DFT results

Q: What does DFT-PBEsol give for the (100) surface of Au4Ag5 (I4/mmm) (8.6 Å film)?
A: The work function φ is 4.51 eV.

Task: estimate the hybrid DFT (HSE06) result for the V_La^{0} defect (site 3 of 3) in La7Bi3N2 (I4/mmm) (24-atom host supercell, chemical potentials taken from the elemental phases) (remark: doubtful: it includes the strain energy of another functional's geometry).
Answer: E_form 1.29 eV

Task: estimate the r2SCAN+SOC result for the In_Au defect in Pt9AuCu2 (P4/mmm) (on 1 of 4 sublattice sites).
Answer: DOS near E_F (about ±0.4 eV) 0.834 states/eV per atom

Task: estimate the hybrid DFT (HSE06) result for the (101) facet of HfTi2Al4 (I4/mmm) (8.3-Å-thick slab).
Answer: theoretical E_gap 0.00 eV

Task: estimate the DFT (LDA) result for CrMnSe4 (P2/m).
Answer: DOS near E_F (about ±0.2 eV) 0.402 states/eV per atom, electron spin polarization in an energy window around E_F 60.08 % and maximum spin magnetic moment on a single atom 3.071 Bohr magnetons

Q: What does rVV10 give for the Li_i^{0} defect in TaSn2SSe5 (Cm) (27-atom host supercell, chemical potentials taken from the elemental phases)?
A: The E_form is -1.95 eV.

Task: estimate the r2SCAN+rVV10 result for 1T-TaS2 (P-3m1).
Answer: DOS near E_F (about ±0.4 eV) 0.459 states/eV per atom

Task: estimate the PET-OMAD-S (machine-learned potential) result for AlNbC2 (R-3m).
Answer: ΔH_f -0.11 eV per atom

Task: estimate the hybrid DFT (HSE06) result for the (110) surface of BaPdS2 (Cmcm) (17.0 Å film).
Answer: IP 4.23 eV

Q: What does DFT (r2SCAN) give for the (100) surface of La2YSb2 (P4/mbm) (12.5 Å film) (remark: doubtful: it includes the strain energy of another functional's geometry)?
A: The surface energy per unit area is 1.22 J/m².

Q: What does hybrid DFT (HSE06) give for the P_As defect (4-fold site) in Ca2Cu4GeAs3 (C222) (on 1 of 9 sublattice sites)?
A: The ΔE_sub is 0.13 eV.

Q: What does rMS-RPBEl give for the (110) facet of ScTiIrNi (F-43m) (8.8-Å-thick slab) (remark: doubtful: it includes the strain energy of another functional's geometry)?
A: The surface energy per unit area is 1.47 J/m².

Task: estimate the PET-OMAD-S+D3(BJ) (machine-learned potential) result for Zn5In2Te4Se4 (C2).
Answer: mean atomic volume 26.1 A^3/atom

Task: estimate the DFT-PBEsol result for the (10-10) facet of YAu4Zn3 (R-3m) (5.1-Å-thick slab).
Answer: theoretical E_gap 0.00 eV

Task: estimate the r2SCAN+D3(BJ) result for TlInCl6 (C2).
Answer: VRH shear modulus G 8.06 GPa, Hill Young's modulus E_H 20.61 GPa, InCl3–TlCl3 mixing energy (C2/m endmembers as reference) 0.943 meV atom⁻¹ and Poisson's ratio (Voigt–Reuss–Hill average) 0.279

Q: What does r2SCAN+SOC give for the (111) surface of Hf6Zr2N (Fm-3m) (5.1 Å film)?
A: The DOS near E_F (about ±0.2 eV) is 1.368 states/eV per atom.

Task: estimate the DFT-PBEsol result for vanadium incorporated on the titanium sublattice in Nb3TiC2Ge2 (P3m1) (on 1 of 4 sublattice sites).
Answer: DOS near E_F (about ±0.4 eV) 0.471 states/eV per atom

Q: What does DFT (r2SCAN) give for the Nb_Cu defect in rhombohedral LaCuO3 (on 1 of 8 sublattice sites) (remark: doubtful: a missing or small moment may come from starting with too little spin, or none)?
A: The DOS near E_F (about ±0.4 eV) is 0.253 states/eV per atom.

Q: What does MACE-MPA-0 (machine-learned potential) give for La2SbTe3 (P4/nmm) (remark: without LO-TO splitting)?
A: The highest Γ-point phonon frequency is 151 cm^-1.

Q: What does DFT (r2SCAN) give for the (10-11) surface of Ce2N2Se (P-3m1) (6.1 Å film)?
A: The conduction band minimum below the vacuum level is 1.79 eV.

Task: estimate the PET-MAD-S 1.6 (machine-learned potential) result for TaPt2 (Immm).
Answer: lowest zone-center optical phonon frequency (negative if imaginary) 101.6 cm^-1

Q: What does HISS give for the (010) facet of Au2Ag7Ga2 (C2/m) (8.0-Å-thick slab)?
A: The work function φ is 4.33 eV.

Q: What does DFT (r2SCAN) give for the Ni_Co^{0} defect in CoPdNi2 (Cm) (36-atom host supercell, chemical potentials taken from the elemental phases)?
A: The E_form is 0.18 eV.

Task: estimate the PET-OMAD-S (machine-learned potential) result for ScHfZrAl3 (Imm2).
Answer: K_0 93 GPa